Calculations on Sr₂CoN₂O₈ (C2/m) (at 4 GPa) with HLE16 yield a maximum spin magnetic moment on a single atom of 2.522 μ_B.